Simulation summary

With HSE06, we obtain for Pb3STe2 [Immm] (+3% biaxial strain in the (010) plane, other dimensions held) a calculated minimum direct band gap of 1.003 eV, a hole effective mass m_h* harmonically averaged over directions of 0.152 m0, a strain energy of 20.28 meV per atom and a mean in-plane normal stress in the tension-positive convention of 3.171 GPa.
With r²SCAN, we obtain for ZrMoSi₄C₆ [Pmm2] a density of states N(E) averaged over approximately E_F ± 0.4 eV of 0.172 states/eV per atom.
With PET-MAD-S 1.6 (machine-learned potential), we obtain for Cs₂TlRhF₆ [Fm-3m] a cell volume per atom of 19.6 Å3/atom.
Calculations on Co₅AgAl₆ [Cmmm] with LDA yield a net magnetization of 0.12 Bohr magnetons per atom.
Calculations on Mn₃Co [P-4m2] with MACE-MPA-0 (machine-learned potential) yield a bulk modulus of 134 GPa.
Calculations on Mg5PrY2 [I4/mmm] with SevenNet-0 (machine-learned potential) yield a heat of formation of -0.09 eV/atom.
Calculations on PtPd₃Ni₄ [I4/mmm] with rMS-RPBEl yield a cell volume per atom of 12.9 Å3/atom.
Calculations on MgAu₂Ga [Fm-3m] (+2.4% biaxial strain in the (001) plane) with HSE06 (remark: doubtful) yield an average electron speed at the Fermi level of 14.01 10⁵ m/s.